First-principles data

Compound & Case & Functional & Result \\
\hline
gaseous TaF4(NCO)⁺ & doublet, cation of: tetrafluoro(isocyanato)tantalum & ωB97X-D3(BJ) & shortest center-to-ligand Ta-F distance 1.814 Å; longest center-to-ligand Ta–F distance 1.824 Å; Ta–N distance 2.287 Å; smallest fluorine–tantalum–fluorine angle 98 degrees; largest angle subtended at Ta by two F atoms 121 degrees; minimum F-Ta-N angle 79 degrees \\
gaseous TaF4(OH) & name: tetrafluoro(hydroxo)tantalum & ωB97X-D3(BJ) & shortest center-to-ligand Ta-F distance 1.862 Å; longest center-to-ligand Ta–F distance 1.893 Å; Ta–O distance 1.874 Å; smallest fluorine–tantalum–fluorine angle 89 degrees; largest angle subtended at Ta by two F atoms 178 degrees; minimum F-Ta-O angle 91 degrees \\
gaseous TaF4(NCO)⁻ & doublet, anion of: tetrafluoro(isocyanato)tantalum & ωB97X-D3(BJ) & shortest center-to-ligand Ta-F distance 1.930 Å; longest center-to-ligand Ta–F distance 1.939 Å; Ta–N distance 2.065 Å; smallest fluorine–tantalum–fluorine angle 84 degrees; largest angle subtended at Ta by two F atoms 160 degrees; minimum F-Ta-N angle 87 degrees \\
gaseous TaF5(NH3) & - & PBE0-D3(BJ) & shortest Ta-F distance, centre to ligand 1.850 Å; longest Ta–F coordination distance at the Ta center 1.882 Å; Ta-N bond length (central atom to ligand) 2.310 Å; q(Ta) of the central atom, IAO 2.20 e; Bader charge of the central Ta atom 3.26 e \\
gaseous TaF5 & - & PBE0-D3(BJ) & shortest Ta-F distance, centre to ligand 1.839 Å; longest Ta–F coordination distance at the Ta center 1.873 Å; q(Ta) of the central atom, IAO 2.27 e; Bader charge of the central Ta atom 3.25 e \\
gaseous [TaF5]2 & - & PBE0-D3(BJ) & shortest Ta-F distance, centre to ligand 1.831 Å; longest Ta–F coordination distance at the Ta center 2.090 Å; q(Ta) of the central atom, IAO 2.25 e; Bader charge of the central Ta atom 3.29 e; separation of the two central atoms 3.418 Å \\
gaseous TaF4(SMe) & name: tetrafluoro(methanethiolato)tantalum & ωB97X-D3(BJ) & shortest center-to-ligand Ta-F distance 1.861 Å; longest center-to-ligand Ta–F distance 1.885 Å; Ta–S distance 2.342 Å; smallest fluorine–tantalum–fluorine angle 91 degrees; largest angle subtended at Ta by two F atoms 176 degrees; minimum F-Ta-S angle 86 degrees \\
gaseous TaF5(PH3) & name: pentafluoro(phosphine)tantalum & ωB97X-D3(BJ) & shortest center-to-ligand Ta-F distance 1.857 Å; longest center-to-ligand Ta–F distance 1.888 Å; Ta–P distance 2.739 Å; smallest fluorine–tantalum–fluorine angle 88 degrees; largest angle subtended at Ta by two F atoms 161 degrees; minimum F-Ta-P angle 79 degrees \\
gaseous TaF5(NMe3)⁻ & doublet, anion of: pentafluoro(trimethylamine)tantalum & ωB97X-D3(BJ) & shortest center-to-ligand Ta-F distance 1.935 Å; longest center-to-ligand Ta–F distance 2.015 Å; Ta–N distance 2.395 Å; smallest fluorine–tantalum–fluorine angle 89 degrees; largest angle subtended at Ta by two F atoms 176 degrees; minimum F-Ta-N angle 79 degrees \\